Calculated properties

PBEsol ΔSCF on r2SCAN+rVV10 geometries run on clean monoclinic ZrO2(001) surface, O atom (in C5H7O2; bonded to C, and to 2 Zr of the surface) of reacted acetylacetone (enol) (split into C5H7O2 (on Zr) and H (on O)), areal coverage of 0.93 per square nanometer (remark: not checked against measurements; the surface is metastable, as it has a lower form; other products may be lower) finished: O 1s binding energy minus that of O bonded to C in gaseous acetylacetone = 0.68 eV
r2SCAN ΔSCF on r2SCAN+rVV10 geometries run on bare Cu(111), C atom (bonded to 3 H and O; one of 3 alike) of intact adsorbed Si(nPr)(OMe)3, coverage 0.67 per nm² (remark: not checked against measurements) finished: core-level C 1s binding-energy shift (relative to C bonded to 3 H and O in gaseous Si(nPr)(OMe)3, a mean over 3 such atoms, after adding the adsorbate-free surface's work function) = -0.72 eV, initial-state part of the C 1s shift (relative to C bonded to 3 H and O in gaseous Si(nPr)(OMe)3, a mean over 3 such atoms, after adding the adsorbate-free surface's work function) = 1.49 eV, final-state (screening) part of the C 1s shift (relative to C bonded to 3 H and O in gaseous Si(nPr)(OMe)3, a mean over 3 such atoms, after adding the adsorbate-free surface's work function) = -2.21 eV
r2SCAN on r2SCAN+rVV10 geometries run on clean p(2×2)-reconstructed Si0.5Ge0.5(100) surface with asymmetric dimers, Cl atom (in CH3AlCl; bonded to Al, and to Si of the surface) of reacted AlMe2Cl (split into CH3AlCl (on Ge and Si) and CH3 (on Si)), areal coverage of 0.82 per square nanometer (remark: one random arrangement of the alloy; other products may be lower) finished: net Bader charge of the chlorine atom in the ground state = -0.79 e, Bader charge of Cl with the core hole (hole charge included) = -0.08 e, Bader electrons gained by the adsorbate upon core-hole creation (overestimates the charge transfer) = 0.35
r2SCAN with HSE06 band edges run on Al8SbAs7 [F-43m], I on Sb's site, an ordered alloy (remark: a further charge may be stable) finished: highest thermodynamically stable charge state = 2 e, lowest stable charge state = 0.00 e
PBEsol (partly with r2SCAN force constants) + T-matrix and Boltzmann transport run on β-Si3N4, C_N center, C at the 2c N site on the threefold axis, relaxed off-centre, charge +1, free-carrier scattering excluded, defect density 1×10²⁰ cm⁻³, isotropic average (remark: the same calculation in r2SCAN missed its lab check on dopants that give free carriers; the defect's scattering is probably a little low; this method makes the pure crystal's conductivity far too high; a defect's relative effect may be much too large) finished: phonon thermal conductivity degradation (T = 300 K) = 31 %
PW6B95-D3(BJ)//ωB97X-D3(BJ) run on product complex for the gas-phase protonolysis reaction Pt(CH2CHCH2)2 + HBr → Pt(CH2CHCH2)Br + CH3CHCH2, total electron spin 0 (remark: not checked against measurements) finished: 298 K enthalpy referenced to the isolated reactants = -129.8 kJ/mol
HISS run on V_O near the GeO2/Ge(001) interface, at a depth of 2.7 Å in amorphous GeO2 from interface 1, 2-fold coordinated by Ge (remark: one site in one model; includes a wider rearrangement of the stack; the carrier is trapped on other atoms nearby; its rebonding leaves an atom further out short of a bond; not converged with the cell's size; a charge may be bound only by the small cell; the same calculation in HSE06 missed its lab check) finished: effective U for charge state -1 = -0.74 eV
r2SCAN with half a core hole run on InGaZnO4 (amorphous), O atom (of those within 4 Å) whose 1s level changes most at an O vacancy (charge +2) (remark: such values missed their lab check; a learned potential made the glass; some sites include a lasting rearrangement of the glass) finished: O K-edge XAS onset shift vs. the same atom without the defect (mean of the 7 sites with 1 In and 2 Ga nearest neighbors) = 0.07 eV, ΔE_onset(O K-edge), defect minus pristine at the same atom, mean of 8 sites bonded to 1 In, 1 Ga and 1 Zn = -0.16 eV, ΔE_onset(O K-edge), defect minus pristine at the same atom, mean of 11 sites bonded to 1 In, 1 Ga and 2 Zn = 0.03 eV
r2SCAN meta-GGA run on Ge on Ga's site with added H near the interface of Al2O3 on cation-terminated In0.5Ga0.5As(001), depth 3.6 Å in In0.5Ga0.5As from interface 1, upper cation-terminated In0.5Ga0.5As(001)/Al2O3 interface (remark: one site in one model; one charge is only metastable; the same calculation in HSE06 missed its lab check) finished: ε(+1/0) − E_VBM, In0.5Ga0.5As = -0.02 eV
r2SCAN+rVV10 run on α-cristobalite SiO2(101) with 4.9 single silanols per nm², O atom (in C2CoNO3; bonded to N; accepting an H bond from O) of the adsorbed product of the step Co(CO)3(NO) → Co(CO)2(NO)* + CO, coverage 0.61 per nm² (remark: the product may have lower forms) finished: d_O-N = 1.18 Å, r(H···A) as hydrogen-bond acceptor from O–H = 1.97 Å, perpendicular height above the outermost heavy atom of the adsorbate-free substrate = 1.8 Å
r2SCAN with semicore states run on amorphous GaZnO_x (Ga/Zn = 1/1), O atom (bonded to 2 Ga and 1 Zn at 1.84 to 1.96 Å), no defects, quench #5 (remark: such values missed their lab check; a learned potential made the glass) finished: NQCC C_Q for ¹⁷O = 4.35 MHz
HSE06 on r2SCAN geometries run on amorphous In-Zn oxide (In:Zn = 1:1), In atom (bonded to 4 O; to 5 O without the defect; 2.21 Å from the defect) at an O vacancy (charge +2; the missing O was bonded to 4 In; nearest metals In at 2.2 Å, In at 2.3 Å, In at 2.4 Å, In at 2.8 Å and Zn at 3.2 Å) (remark: such values missed their lab check, which had only other elements; a learned potential made the glass) finished: ¹¹⁵In quadrupolar coupling constant C_Q = -304 MHz
RPBE//rev-vdW-DF2 run on reaction IrH(PF3)4(g) + 4 N2O(g) → Ir(s) + 4 POF3(g) + 1/2 H2(g) + 4 N2(g) (remark: this method missed its lab check, putting depositions too far uphill) finished: ΔE_elec of reaction = -10.14 eV, Δ_rG at 200 °C, p_i = 1 bar for every gas = -12.69 eV, Δ_rG at 300 °C, p_i = 1 bar for every gas = -13.16 eV, Δ_rG at 400 °C, p_i = 1 bar for every gas = -13.63 eV
LAK on r2SCAN geometries run on amorphous GaZnO_x (Ga/Zn = 2/1), Ga atom (bonded to 4 O; 3.94 Å from the defect) at interstitial H (charge -1; as a hydroxyl; nearest metals Ga at 2.5 Å, Zn at 2.5 Å, Zn at 2.5 Å, Zn at 2.6 Å and Ga at 2.7 Å) (remark: such values missed their lab check; a learned potential made the glass; metals trap two of the electrons; includes a lasting rearrangement of the glass) finished: C_Q(⁷¹Ga) = -22.4 MHz
r2SCAN meta-GGA run on amorphous InZnO_x (In/Zn = 2/1), O atom (bonded to 3 In; 3.96 Å from the defect) at an O vacancy with one H 4.4 Å away (charge -1; as H on metal; the missing O was bonded to 2 In and 2 Zn; the metals nearest to the vacant site are In at 1.8 Å, In at 2.0 Å, Zn at 2.2 Å, Zn at 3.2 Å and In at 3.5 Å) (remark: not checked against measurements; a learned potential made the glass; the structure isn't a minimum in HSE06; it may ionize in a larger cell; metals trap two of the electrons, and in HSE06 such forms are almost never as stable as charge +1; without the cell's charged background, about 0.2 eV higher per unit of positive charge; with the core hole its sign may differ) finished: initial-state O 1s core-level shift (CLS) from the mean O binding energy in the defect-free film = 0.54 eV, initial-state contribution to the O 1s binding energy shift, referenced to the same atom with no defect present = -0.04 eV
r2SCAN molecular dynamics run on bare Pt(110) slab, recoil ejection of Pt from the surface, outermost platinum atom, bonded to 7 Pt neighbors in the surface, launched outward along the normal with 6.973 eV, 0.87 nm² surface cell at 0 K, one trajectory finished: increase in potential energy at t = 22.17 fs = 0.85 eV, increase in potential energy at t = 41.23 fs = 1.92 eV, increase in potential energy at t = 67.28 fs = 3.12 eV, increase in potential energy at t = 98.28 fs = 4.14 eV, increase in potential energy at t = 128.06 fs = 4.89 eV, increase in potential energy at t = 176.06 fs = 5.62 eV